A surface Zr atom (bonded to 6 O, and to S of the adsorbate; 1.2 Å below the adsorbate-free surface's top heavy atom) beside reacted MeSH (split into CH3S (on Zr) and H (on O)) on hydroxylated monoclinic ZrO2(-111), with 4.5 bridging OH per nm² (coverage 0.75 per nm²) was studied in PBEsol ΔSCF on r²SCAN+rVV10 geometries (remark: its lab check passed, but had no case like this; other products may be lower; less sure for a transition metal in a compound), where its core-level Zr 3d5/2 binding-energy shift (relative to the substrate's own line) equals -0.07 eV.